First-principles data

Calculations on Nb6Mo2WPt3 in Immm with AM05 (remark: doubtful: it includes the strain energy of another functional's geometry) yield an excess enthalpy over a mechanical mixture of Fm-3m Nb2MoPt and Fm-3m Nb2WPt of -1.927 meV atom⁻¹.